Compound	Space group	System	Method	Remark	Result
ScAl2	P63/mmc	(10-10) surface, 9.2 Å film	optB88-vdW	doubtful: it includes the strain energy of another functional's geometry	specific surface energy 1.42 J m⁻²
Rb2AgCoCl6	Fm-3m	substitutional zinc impurity at the cobalt site (Zn_Co), site fraction 1/4	BEEF-vdW	-	net spin magnetisation per cell 5.003 μ_B; maximum site-projected spin moment 1.716 μ_B
AuGa	-	thin (10-10)-oriented layer, approximately 10 Å thick	DFT (r2SCAN)	-	calculated Eg 0.00 eV
RhTeBr	P2_1/m	-	rVV10	doubtful: the gap is so narrow that the bands may be inverted	mh* (harmonic average over directions) 0.705 mₑ
NbAu2	P6/mmm	substitutional palladium impurity at the gold site (Pd_Au), site fraction 1/18	DFT-PBEsol	-	electronic density of states near the Fermi level (within about 0.4 eV) 0.326 states/eV per atom
Ag2F5	C2/c	(100) facet, 13.5 Å thick	rev-vdW-DF2	-	E_vac − EF 7.33 eV
TlZnCl3	C2/m	-	r2SCAN+SOC	-	electron band mass 0.79 mₑ
HgSbP	P3m1	(11-20) facet, 9.6 Å thick	EV93	-	calculated direct gap Eg,dir 0.318 eV